First-principles data

r²SCAN+rVV10 gives the reaction CoCp2 → C10H9Co* + H* (by C-H scission; CoCp2 = bis(cyclopentadienyl)cobalt) at a full inhibitor layer of acetylacetone (enol) (bound by Hacac → C5H7O2* + ½ H2; 2.7 per nm²), less one molecule per cell, on bare (111) face of copper (1.48 nm² surface unit cell) (remark: the inhibitors move aside, over an unknown barrier) a Bader net atomic charge of the reacting Cu at the saddle point of 0.18 e, a Bader net atomic charge of the reacting C at the saddle point of -0.22 e and a Bader net atomic charge of the reacting H at the saddle point of -0.08 e.